compound  space group  case  functional  remark  result
monoclinic HfO2  P21/c, No. 14  Cu_i-Sc_Hf complex, in its lowest form at each charge  r²SCAN  not checked against measurements  relaxation volume (charge 0) 5.1 Å³; slope of the formation energy with tensile biaxial strain in the (001) plane (charge 0) -99 meV/%; slope of the formation energy with tensile strain under uniaxial stress along [100] (charge 0) -45 meV/%
alpha-Al2O3  R-3c, No. 167  Cl_O-Ca_Al complex, in its lowest form at each charge  DD-r2SCAN  not checked against measurements  relaxation volume (charge +2, Fermi level at the valence band top) 24.1 Å³; relaxation volume (charge +2, Fermi level at the conduction band bottom) 40.2 Å³
zinc-blende InP  -  Sb_i, in the lowest form on its migration path  r²SCAN  a rival form or path lies close; this method missed its lab check  relaxation volume (charge +1, Fermi level at the valence band top) 37.9 Å³; relaxation volume (charge +1, Fermi level at the conduction band bottom) 51.6 Å³